Formula  Space group  Method  Density [g cm⁻³]  Signed distance to the hull of all other phases (positive above) [meV atom⁻¹]  Cohesive energy of the solid [eV/atom]  Electronic density of states at the Fermi level N(E_F) [per eV per atom]
CrTiTaS2  I4mm, tetragonal  r²SCAN  6.97  219  5.28  0.26